Calculated properties

compound & symmetry & case & experiment & theory & workfunction [eV] \\
\hline
alpha-titanium(II) oxide (010) & - & - & TiO (phase not stated): work function = 4.7 eV (photoemission spectroscopy) & PBEsol & 2.83 \\
cubic rhenium(VI) oxide (100) & - & - & ReO3 (Pm-3m): work function = 6.75 eV (film, polycrystalline) & r2SCAN & 5.91 \\
Co3Sn3Ge3IrTe6 & R-3 & (10-11) surface, no spin & - & r2SCAN & 4.58 \\
LaCuSbO (102) & P4/nmm, No. 129 & - & - & r2SCAN+rVV10 & 4.04 \\